DFT results

[PBE] fcc copper, external pressure of 4.5 GPa: density of states within about 0.2 eV of the Fermi level = 0.301 states/eV per atom, mean Fermi velocity = 10.94 10⁵ m/s